{"formula": "aluminum trihydride", "sg": "R-3c", "case": "at 10 GPa", "xc": "DFT (r2SCAN)", "reciprocal of the direction-averaged inverse hole effective mass [m_e]": 1.006}
{"formula": "Li8Se3SO16", "sg": "P2", "xc": "DFT (LDA)", "remark": "doubtful", "reciprocal of the direction-averaged inverse hole effective mass [m_e]": 6.278}
{"formula": "argutite (germanium(IV) oxide)", "xc": "GLLB-SC", "reciprocal of the direction-averaged inverse hole effective mass [m_e]": 1.484}
{"formula": "Rb2KAg3Bi2", "sg": "R-3m", "xc": "SOGGA", "reciprocal of the direction-averaged inverse hole effective mass [m_e]": 0.696}
{"formula": "C5H10N10O2", "sg": "P-1", "case": "at 2 GPa", "xc": "r2SCAN+D3(BJ)-ATM", "remark": "doubtful", "reciprocal of the direction-averaged inverse hole effective mass [m_e]": 6.527}
{"formula": "ordered MgS0.375Se0.5Te0.125", "sg": "P4/mmm", "xc": "DFT (r2SCAN)", "reciprocal of the direction-averaged inverse hole effective mass [m_e]": 0.479}
{"formula": "niobium(V) chloride", "sg": "P63/mmc", "xc": "r2SCAN+D3(BJ)", "remark": "doubtful", "reciprocal of the direction-averaged inverse hole effective mass [m_e]": 4.338}
{"formula": "ordered Cd0.75Mg0.25Se", "sg": "R3m", "xc": "DFT (r2SCAN)", "reciprocal of the direction-averaged inverse hole effective mass [m_e]": 0.323, "Voigt–Reuss–Hill shear modulus [GPa]": 15.76, "Hill-averaged Young's modulus [GPa]": 42.85, "single-crystal elastic constant C11 [GPa]": 77.01, "single-crystal elastic constant C12 [GPa]": 40.30}
{"formula": "Li2CdGeTe4", "sg": "I-42m", "xc": "DFT (LDA)", "reciprocal of the direction-averaged inverse hole effective mass [m_e]": 0.285}
{"formula": "iron trigallide", "sg": "P42/mnm", "case": "+0.75% uniaxial strain along [100]", "xc": "DFT-PBEsol", "reciprocal of the direction-averaged inverse hole effective mass [m_e]": 1.187, "energy relative to the unstrained structure [meV per atom]": 0.437, "applied uniaxial stress (σ > 0 for tension) [GPa]": 1.242}
{"formula": "BaPrAlO4", "sg": "I4mm", "xc": "LDA+U+SOC", "reciprocal of the direction-averaged inverse hole effective mass [m_e]": 1.294, "maximum local spin moment [μ_B]": 1.831, "magnitude of the largest atomic orbital magnetic moment [μ_B]": 2.874}
{"formula": "NaScPb2O6", "sg": "R3", "xc": "WC", "remark": "doubtful", "reciprocal of the direction-averaged inverse hole effective mass [m_e]": 3.278}
{"formula": "tricalcium tungstate", "sg": "Fm-3m", "case": "at 3 GPa", "xc": "mBJ", "remark": "doubtful", "reciprocal of the direction-averaged inverse hole effective mass [m_e]": 1.820}
{"formula": "Na8SF6", "sg": "R-3", "xc": "DFT-PBEsol", "remark": "doubtful", "reciprocal of the direction-averaged inverse hole effective mass [m_e]": 8.004}
{"formula": "MgSnN2", "sg": "Cm", "xc": "PBEsol+D3", "remark": "doubtful", "reciprocal of the direction-averaged inverse hole effective mass [m_e]": 1.423}
{"formula": "SrB2S4", "sg": "R-3", "case": "+3% biaxial strain in the (0001) plane, other dimensions held", "xc": "DFT (r2SCAN)", "reciprocal of the direction-averaged inverse hole effective mass [m_e]": 1.880, "energy relative to the unstrained structure [meV per atom]": 12.67, "average in-plane stress (tensile positive) [GPa]": 2.802}
{"formula": "In2ScB2N5", "sg": "R3m", "case": "on the lattice of In2GaB2N5", "xc": "MS0", "remark": "doubtful", "reciprocal of the direction-averaged inverse hole effective mass [m_e]": 0.628}
{"formula": "ordered Cs0.5K0.5ZnAs", "sg": "P-3m1", "xc": "DFT-PBEsol", "reciprocal of the direction-averaged inverse hole effective mass [m_e]": 0.080, "Voigt–Reuss–Hill shear modulus [GPa]": 23.40, "Hill-averaged Young's modulus [GPa]": 57.06, "single-crystal elastic constant C11 [GPa]": 96.41, "single-crystal elastic constant C12 [GPa]": 28.73}
{"formula": "Rb2KI3Br6", "sg": "C2/m", "xc": "DFT (LDA)", "remark": "doubtful", "reciprocal of the direction-averaged inverse hole effective mass [m_e]": 1.380}
{"formula": "high-temperature hexagonal barium aluminum oxide", "xc": "MS2", "remark": "doubtful", "reciprocal of the direction-averaged inverse hole effective mass [m_e]": 3.174}
{"formula": "ordered Ba0.5Sr0.5Sc2O4", "sg": "P-31m", "xc": "WC", "remark": "doubtful", "reciprocal of the direction-averaged inverse hole effective mass [m_e]": 3.340}
{"formula": "B3 beryllium monosulfide", "case": "-2% biaxial strain in the (001) plane", "xc": "LDA (VWN)", "reciprocal of the direction-averaged inverse hole effective mass [m_e]": 0.451}
{"formula": "Ba2AuSe2Br", "sg": "R-3m", "xc": "SCAN", "remark": "doubtful", "reciprocal of the direction-averaged inverse hole effective mass [m_e]": 1.902}
{"formula": "LaAlTiO5", "sg": "C2/c", "case": "+3% biaxial strain in the (001) plane, other dimensions held", "xc": "DFT (r2SCAN)", "remark": "doubtful", "reciprocal of the direction-averaged inverse hole effective mass [m_e]": 4.091}